First-principles data

tetragonal MoSiV2 in P42/mmc, #131 was studied in HSE (remark: doubtful: the average over energy may be far from the value at the Fermi level itself, and can even change the other way), where its density of states within about 0.4 eV of the Fermi energy equals 0.485 states/eV per atom. In experiments on Fe3Ga (Fm-3m), the ordered moment is 1.5 μB (for Fe, 298 K, site A). Within GGA-PBEsol, D03 Fe3Ga in Fm-3m, #225 is found to have a density of states within about 0.4 eV of the Fermi energy of 0.995 states/eV per atom, a DOS spin polarization near E_F of -24.29 % and a maximum atom-resolved spin moment of 2.410 μB. Within BEEF-vdW, tetragonal FeNi3Pd3Pt in P-4m2, #115 is found to have a density of states within about 0.4 eV of the Fermi energy of 1.176 states/eV per atom, a DOS spin polarization near E_F of -52.44 % and a maximum atom-resolved spin moment of 3.094 μB. Te substituting for Se in Pt3Bi2Se2 in I213 (1 in 8) was studied in TM, where its density of states within about 0.4 eV of the Fermi energy equals 0.272 states/eV per atom. Within r2SCAN+rVV10, a neutral indium-site vacancy (VIn) in hexagonal C2GeInTi4 in P-6m2, #187 (periodic cell with 32 atoms) is found to have a density of states within about 0.4 eV of the Fermi energy of 0.485 states/eV per atom. Within GGA-PBEsol, Mg substituting for Ti in TiNbSi in P31m (1 in 9) is found to have a density of states within about 0.4 eV of the Fermi energy of 0.580 states/eV per atom. Neutral antisite gold on the hafnium sublattice (AuHf) in cubic AuHf3N in Pm-3m, #221 (periodic cell with 40 atoms) was studied in HSE, where its density of states within about 0.4 eV of the Fermi energy equals 0.368 states/eV per atom. Within r2SCAN+SOC, a neutral Sb vacancy (site 2 of 2) in Y5ZrSb6 in C2/m (36-atom cell) is found to have a density of states within about 0.4 eV of the Fermi energy of 0.334 states/eV per atom. Within GGA-PBEsol, Y3PdNiCuAl3 in P3 is found to have a density of states within about 0.4 eV of the Fermi energy of 0.704 states/eV per atom. Within r2SCAN+rVV10, 2H-NbSe2 is found to have a density of states within about 0.4 eV of the Fermi energy of 0.711 states/eV per atom. Within r2SCAN+SOC, hexagonal C2Hf3Sb in P63/mmc, #194 is found to have a density of states within about 0.4 eV of the Fermi energy of 0.329 states/eV per atom. Substitutional iodine on the selenium site (ISe) in tetragonal AsCu3Se4 in I-42m, #121 (1 of 16 replaced) was studied in r²SCAN, where its density of states within about 0.4 eV of the Fermi energy equals 0.411 states/eV per atom.